Computed values

- In5Al3As8 in R3m, Si substituting for As (site 3 of 8), 1 in 24: SevenNet-0 (machine-learned potential) substitution energy E_sub 1.11 eV
- tetragonal Zr3RuRh2 in #123, Mn_Ru defect, 1 out of 4: r2SCAN substitution energy E_sub 1.28 eV
- monoclinic KBiO2 in #15, Si_Bi defect, 1 out of 8: r2SCAN+rVV10 substitution energy E_sub -2.79 eV
- monoclinic Mo5Si3 in #15, Au_Mo defect (6-fold site), 1 out of 20: PET-OMat-S (machine-learned potential) substitution energy E_sub 2.35 eV
- stannite Cu2CdSnS4 in I-42m, As substituting for Sn, 1 in 4: r2SCAN substitution energy E_sub 1.73 eV
- cubic Ba2FeTaO6 in #225, Sn_Fe defect, 1 out of 4: rMS-RPBEl (remark: not the ground state; doubtful: it includes the strain energy of another functional's geometry) substitution energy E_sub -4.29 eV
- orthorhombic Ge2Si5C in #38, B_C defect, 1 out of 4: r2SCAN substitution energy E_sub -1.34 eV
- clinopyroxene MgGeO3 in C2/c, Sn substituting for Ge, 1 in 8: TM (remark: doubtful: it includes the strain energy of another functional's geometry) substitution energy E_sub 1.06 eV
- Ti6Co7Al16 in Fm-3m, Mo substituting for Ti, 1 in 6: PET-OMat-S (machine-learned potential) substitution energy E_sub 0.66 eV
- cubic Ti2Rh6B in #225, Ta_Ti defect, 1 out of 8: HSE06 substitution energy E_sub 0.19 eV
- tetragonal CaCuO2 in #123, Ta_Cu defect, 1 out of 8: r2SCAN substitution energy E_sub -3.60 eV
- tetragonal K2Li2SSe in #99, N_S defect, 1 out of 4: r2SCAN+rVV10 (remark: doubtful: it includes the strain energy of another functional's geometry) substitution energy E_sub 5.30 eV
- In3Ga2As2Sb3 in R3m, N substituting for As (next to 4 In), 1 in 8: PBEsol substitution energy E_sub 1.58 eV
- monoclinic Mg2ZrIr3 in #10, Hf_Zr defect, 1 out of 8: LDA (remark: doubtful: it includes the strain energy of another functional's geometry) substitution energy E_sub -0.32 eV
- trigonal Ti5Ni7 in #164, Pd_Ni defect (12-fold site), 1 out of 21: r2SCAN+rVV10 (remark: doubtful: it includes the strain energy of another functional's geometry) substitution energy E_sub 0.09 eV
- orthorhombic Sr3Hf2O7 in #68, P_O defect (site 2 of 3), 1 out of 14: PBEsol substitution energy E_sub 6.05 eV